First-principles data

Formula; Symmetry; System; experiment; Method; Remark; Result
orthorhombic Ta₂NbTiSi₈; C222, #21; -3.6% biaxial strain in the (010) plane, other dimensions held; -; r2SCAN meta-GGA; -; density of states within about 0.4 eV of the Fermi energy 0.267 states/eV per atom
monoclinic MoTi₄W₃Si₈; Pm, #6; +1.6% biaxial strain in the (010) plane, other dimensions held; -; r2SCAN meta-GGA; -; "density of states within about 0.4 eV of the Fermi energy 0.608 states/eV per atom; elastic strain energy 9.941 meV atom⁻¹; mean in-plane stress (negative in compression) 6.597 GPa"
trigonal ordered Sn₀.₅Ge₀.₅Se₂; P3̄m1, #164; -; -; PBE+D3(BJ); -; density of states within about 0.4 eV of the Fermi energy 0.264 states/eV per atom
orthorhombic NbZrHf₂O₈; Pmm2, #25; -; -; r2SCAN meta-GGA; doubtful; density of states within about 0.4 eV of the Fermi energy 0.307 states/eV per atom
orthorhombic MoWNb₂Se₈; Pmm2, #25; +0.5% biaxial strain in the (010) plane; -; rev-vdW-DF2; -; "density of states within about 0.4 eV of the Fermi energy 0.561 states/eV per atom; elastic strain energy 0.715 meV atom⁻¹; mean in-plane stress (negative in compression) 0.980 GPa"
cubic GaMn₃N; Pm3̄m, #221; spins ferromagnetic; GaMn3N (cubic, Pm-3m): ordered moment 2.34 μB (for Mn, 4.2 K); GGA-PBE; -; "density of states within about 0.4 eV of the Fermi energy 0.784 states/eV per atom; spin polarisation in the vicinity of the Fermi level -17.66 %; largest single-site spin moment (m_max) 1.032 Bohr magnetons"
monoclinic Nb₂TaN₃; P2₁/m, #11; -; -; GGA-PBE; -; density of states within about 0.4 eV of the Fermi energy 0.412 states/eV per atom
rhombohedral WLi₈O₆; R3̄, #148; +3% biaxial strain in the (0001) plane; -; GGA-PBE; doubtful; density of states within about 0.4 eV of the Fermi energy 0.463 states/eV per atom